Simulation summary

- rhombohedral lithium ruthenium bismuth oxide (LiRuBi2O6) [R3]: vdW-DF-cx (remark: not the ground state; doubtful: the moment doesn't fit the electron count, so bands are partly filled on this k-mesh) maximum local spin moment 1.670 μ_B
- cubic lanthanum iron fluoride (LaFeF6) [Fm-3m], (001) slab, t_film = 12.8 Å: PBEsol ionization potential (IP) 6.6 eV